Simulation summary

Formula & Functional & Remark & Log10 of the rate constant in cm³ molecule⁻¹ s⁻¹ (100 °C, high-pressure limit) & Log10 of the rate constant in cm³ molecule⁻¹ s⁻¹ (200 °C, high-pressure limit) & Log10 of the rate constant in cm³ molecule⁻¹ s⁻¹ (300 °C, high-pressure limit) & Log10 of the rate constant in cm³ molecule⁻¹ s⁻¹ (400 °C, high-pressure limit) \\
\hline
the gas-phase protolysis In(CH3)3 + (CH3)2NNH2 → In(CH3N(CH3)NH)(CH3)2 + CH4 & transition-state theory with Eckart tunneling on PBE0-D3(BJ)//ωB97X-D3(BJ) & the same calculation in ωB97M-V missed its lab check on rates & -22.5 & -21.2 & -20.2 & -19.5 \\
reaction of TaBr$_4$Cl with HCl to form TaBr$_3$Cl$_2$ and HBr in the gas phase & transition-state theory with Eckart tunneling on CCSD(T)//ωB97X-D3(BJ) & the same calculation in ωB97M-V missed its lab check on rates; its basis overbinds saddles with such heavy atoms, so the barrier is probably too low & -15.7 & -15.2 & -14.8 & -14.4 \\